DFT results

* amorphous In-Ga oxide (In:Ga = 3:1), In atom (with a share of the trapped electrons; neighbours O at 2.10, 2.13, 2.21 and 2.21 Å; nearest metal In at 3.11 Å; 4.67 Å from the defect) at interstitial H (charge -1; as a hydroxyl; nearest metals In at 2.5 Å, In at 2.5 Å, In at 2.8 Å, In at 3.0 Å and In at 3.1 Å): LAK on r²SCAN geometries (remark: such values missed their lab check, which had only other elements; a learned potential made the glass; it may ionize in a larger cell; metals trap two of the electrons, and in HSE06 such forms are almost never as stable as charge +1; includes a lasting rearrangement of the glass) QCC C_Q for In-115 179 MHz, quadrupolar asymmetry 0.56
* amorphous form of InGaZnO₄, In atom (bonded to 6 O; 3.76 Å from the defect) at an O vacancy holding one H (charge -1; as H on metal; the missing O was bonded to 1 In, 1 Ga and 1 Zn; nearest metals In at 1.8 Å, Zn at 1.9 Å, Ga at 2.1 Å, In at 2.7 Å and In at 3.5 Å): r2SCAN (remark: such values missed their lab check, which had only other elements; a learned potential made the glass; it may ionize in a larger cell; metals trap two of the electrons, and in HSE06 such forms are almost never as stable as charge +1) QCC C_Q for In-115 105 MHz, quadrupolar asymmetry 0.57
* a-InGaO (In:Ga = 1:1), In atom (bonded to 6 O; 3.98 Å from the defect) at an O vacancy holding one H (charge -1; as H on metal; the missing O was bonded to 4 In; nearest metals In at 2.1 Å, In at 2.3 Å, In at 2.3 Å, In at 2.6 Å and Ga at 3.1 Å): r2SCAN (remark: such values missed their lab check, which had only other elements; a learned potential made the glass; it may ionize in a larger cell; metals trap two of the electrons, and in HSE06 such forms are almost never as stable as charge +1; the sign means little, as η is near 1) QCC C_Q for In-115 -96 MHz, quadrupolar asymmetry 0.90
* amorphous In-Ga-Zn oxide (In:Ga:Zn = 1:3:6), In atom (bonded to 5 O; 3.81 Å from the defect) at interstitial H (charge +1; as a hydroxyl; nearest metals Zn at 2.4 Å, Ga at 2.4 Å, Ga at 2.5 Å, Ga at 2.5 Å and Zn at 2.6 Å): HSE06 on r²SCAN geometries (remark: such values missed their lab check, which had only other elements; a learned potential made the glass; includes a lasting rearrangement of the glass) QCC C_Q for In-115 175 MHz
* amorphous In-Ga-Zn oxide (In:Ga:Zn = 2:1:1), In atom (bonded to 6 O and 1 H; to 6 O without the defect; 2.01 Å from the defect) at interstitial H (charge -1; as H on metal; nearest metals Ga at 1.9 Å, In at 2.0 Å, Zn at 2.5 Å, In at 3.0 Å and In at 3.1 Å): HSE06 on r²SCAN geometries (remark: such values missed their lab check, which had only other elements; a learned potential made the glass; usually not the lowest form at this charge) QCC C_Q for In-115 133 MHz
* amorphous In-Ga-Zn-O (In:Ga:Zn = 10:1:1), In atom (bonded to 6 O at 2.09 to 2.44 Å), no defects, quench #1: HSE06 on r²SCAN geometries (remark: such values missed their lab check, which had only other elements; a learned potential made the glass) QCC C_Q for In-115 276 MHz
* amorphous In-Ga-Zn-O (In:Ga:Zn = 3:1:1), In atom (bonded to 6 O; 3.94 Å from the defect) at interstitial H (charge +1; as a hydroxyl; nearest metals In at 2.4 Å, In at 2.8 Å, Zn at 2.8 Å, In at 2.8 Å and In at 2.9 Å): r2SCAN (remark: such values missed their lab check, which had only other elements; a learned potential made the glass) QCC C_Q for In-115 -168 MHz, quadrupolar asymmetry 0.14
* a-InZnO (In:Zn = 2:1), In atom (bonded to 5 O; to 6 O without the defect; 3.90 Å from the defect) at interstitial H (charge -1; as H on metal; nearest metals In at 1.8 Å, In at 1.9 Å, Zn at 2.9 Å, In at 3.0 Å and Zn at 3.4 Å): HSE06 on r²SCAN geometries (remark: such values missed their lab check, which had only other elements; a learned potential made the glass; usually not the lowest form at this charge) QCC C_Q for In-115 317 MHz